First-principles data

When PtPd₃Si₄ (space group #6) is calculated with DFT (PBE), the ρ_calc is 8.591 g/cc, the avg. NN distance r_NN is 2.450 angstrom, the unit-cell parameter a is 5.613 angstrom, the lattice parameter b is 3.530 angstrom, the unit-cell parameter c is 6.113 angstrom and the angle β between the conventional lattice vectors a and c is 90.02 °.
When ordered TaPtS₀.₅Se₃.₅ (space group #6) is calculated with PBE+D3(BJ), the heat of formation is -0.54 eV/atom.
We ran DFT (PBE) on Cu5Ni (space group P-6m2) and found that its ρ_calc is 8.844 g/cc, its avg. NN distance r_NN is 2.539 angstrom, its unit-cell parameter a is 2.545 angstrom and its ⟨d_NN⟩ (Cu site, 12-fold coordination) is 2.557 angstrom.
When CrAl₃O₆ (space group #146) is calculated with DFT (PBEsol), the volume is 8.8 Å^3/atom.
We ran SevenNet-0+D3(BJ) (machine-learned potential) on BiSc₃O₆ (space group #146) and found that its minimum optical phonon frequency ω_min at the Γ point (imaginary modes negative) is 115.7 cm^-1.
We ran DFT (PBE) on Zr3CN2 (space group Immm) (+1% uniaxial strain along [001]) and found that its mean density of states in a window of roughly ±0.2 eV centred on E_F is 0.286 states/eV per atom, its strain-induced change in total energy is 1.563 meV/atom and its uniaxial stress (+ tensile, − compressive) is 3.790 GPa.
When SnMoS4 (space group P-6m2) is calculated with PBE+D3(BJ) (remark: doubtful: the gap is so narrow that the bands may be crossed or inverted), the computed smallest valence-to-conduction band gap at the same k-point is 1.154 eV.
We ran DFT-LDA on SnZnO2 (space group P4mm) and found that its computed energy gap is 1.45 eV.
We ran DFT (PBEsol) on GaSbP₂ (space group #115) (same cell size and shape as GaAlP₂) (remark: without LO-TO splitting) and found that its highest-frequency Γ mode without LO–TO splitting is 416 cm^-1.
When GaSb (space group #216) (same cell size and shape as InSb) is calculated with DFT (PBE), the polycrystalline longitudinal sound velocity is 3.106 km/s, the transverse wave speed c_T in a polycrystalline solid is 2.156 km/s and the Debye temperature derived from elastic moduli is 210.9 K. In the lab, unstrained GaSb (zincblende, F-43m) shows a Debye temperature of 274 K (200 K, calorimetric).
When InN (space group #216) is calculated with DFT (PBEsol), the Vickers hardness (empirical model) is 7.710 GPa, the polycrystalline longitudinal sound velocity is 5.447 km/s, the transverse wave speed c_T in a polycrystalline solid is 2.746 km/s and the Debye temperature derived from elastic moduli is 365.4 K. When InN (P63mc) is measured, the Vickers hardness is 11.2 GPa and the Debye temperature is 660 K (calorimetric, fit over narrow temperature range, heat capacity Debye fit).
When Ta₄VN₅ (space group #187) (biaxially strained by +0.8% in the (0001) plane) is calculated with SCAN, the volume is 10.4 Å^3/atom.